the Rh2In5 (31-1) surface (C2/m, no. 12) was studied in DFT-r2SCAN, where its adsorption energy of whole H2 in r2SCAN equals -0.33 eV.
Within DFT-r2SCAN, the (221) surface of Hf8C3N2 (C2/m) is found to have an adsorption energy of whole H2 in r2SCAN of -0.22 eV.